## RuAl (space group Pm-3m, #221), tungsten impurity atoms dissolved, rich limits set by the pure elements or spontaneous vacancies, ignoring other compounds
PBEsol on r2SCAN geometries results
remark: the same calculation in r2SCAN missed its lab check; this route is in doubt
equilibrium activation energy Q for diffusion via Ru vacancies in the Ru-rich limit, measured from its lowest-energy site: 6.16 eV
equilibrium activation energy Q for diffusion via Al vacancies in the Ru-rich limit, measured from its lowest-energy site: 7.11 eV
equilibrium activation energy Q for diffusion via Ru vacancies in the Al-rich limit, measured from its lowest-energy site: 2.54 eV
equilibrium activation energy Q for diffusion via Al vacancies in the Al-rich limit, measured from its lowest-energy site: 8.49 eV

## RuTi (space group Pm-3m), dissolved Al, rich limits set by the pure elements or spontaneous vacancies, ignoring other compounds
RPBE on r2SCAN geometries results
remark: the same calculation in r2SCAN missed its lab check; this route is in doubt
equilibrium activation energy Q for diffusion via Ru vacancies in the Ru-rich limit, measured from its lowest-energy site: 9.22 eV
equilibrium activation energy Q for diffusion via Ti vacancies in the Ru-rich limit, measured from its lowest-energy site: 4.56 eV
equilibrium activation energy Q for diffusion via Ru vacancies in the Ti-rich limit, measured from its lowest-energy site: 4.96 eV
equilibrium activation energy Q for diffusion via Ti vacancies in the Ti-rich limit, measured from its lowest-energy site: 6.23 eV